Computed values

crystal  space group  system  method  magnetic moment [μB per atom]
CoPtNi₂Al₄  I4/mmm, No. 139  (001)-plane biaxial strain: -1.5%, cell clamped out of plane  PBEsol  0.10
AgCo₂Sn  Pmm2, No. 25  -  PBEsol  0.55